formula & system & method & remark & E_ads before reaction (negative = bound) [eV] & overall reaction energy, from separated reactants to separated products [eV] \\
\hline
hydroxylated rutile SnO2(110), with 4.7 terminal OH and 4.7 bridging OH per nm² & reaction O-SnMe(NMe2)2* + H2O → O-SnMe(NMe2)(OH)* + HNMe2 (co-reactant's ligand exchange; following O-H* + SnMe(NMe2)3 → O-SnMe(NMe2)2* + HNMe2; the grafted Sn is bonded to one O and one OH of the surface), 1.29 nm² cell & r²SCAN+rVV10 & not checked against measurements; sensitive to the slab's thickness & -0.72 & -0.45 \\